Computed values

SrLi₂SiTe₄ [I222]; SOGGA; transverse sound velocity vt of the polycrystalline aggregate: 1.738 km/s; Debye temperature from elastic constants: 189.2 K
Nb₂W₂CN₂ [C2], C2 ordered phase; PET-MAD-S 1.6 (machine-learned potential); transverse sound velocity vt of the polycrystalline aggregate: 3.035 km/s; Debye temperature from elastic constants: 447.2 K
ScAu₆Zn [Cm]; MACE-MPA-0 (machine-learned potential); transverse sound velocity vt of the polycrystalline aggregate: 1.099 km/s; Debye temperature from elastic constants: 142.4 K
Mo₃Pt₅ [Pbam]; PBEsol; transverse sound velocity vt of the polycrystalline aggregate: 2.760 km/s; Debye temperature from elastic constants: 372.5 K